Calculated properties

Task: estimate the rev-vdW-DF2 result for the transition state for P diffusion into Si-terminated TaSi₂(101̄2) (between the most stable adsorbed and absorbed (≤ 2.15 Å deep) states of P, at 1.0 atoms/nm²) (remark: rough, as the saddle is mainly a motion of other atoms).
Answer: frozen-host vibration frequency of the phosphorus atom for the softer of its two modes transverse to the path 266 cm-1 and larger of the two phosphorus normal-mode frequencies transverse to the reaction path with the host immobilized 450 cm-1

Q: What does rev-vdW-DF2 give for subsurface interstitial P under the Si-terminated C49-TiSi2(021) surface (axes a < c < b, 1.2 P atoms/nm², most stable site 2.37 to 4.73 Å deep) (remark: the real surface would probably be partly covered by its own adatoms; metastable, as a structure with a displaced host atom lies over 1 eV lower)?
A: The P vib. freq. (fixed host, min. of 3 modes) is 339 cm-1, the middle of the three vibrational frequencies of P (host atoms fixed) is 341 cm-1 and the largest of the three phosphorus vibration frequencies in the rigid-lattice approximation is 511 cm-1.

Task: estimate the rev-vdW-DF2 result for P occupying interstitial sites beneath the TiN(100) surface (P in its lowest-energy position at 2.15–4.3 Å depth, 1.4 atoms nm⁻²) (remark: metastable, as a structure with a displaced host atom lies over 1 eV lower).
Answer: P vib. freq. (fixed host, min. of 3 modes) 301 cm-1, middle of the three vibrational frequencies of P (host atoms fixed) 404 cm-1 and largest of the three phosphorus vibration frequencies in the rigid-lattice approximation 646 cm-1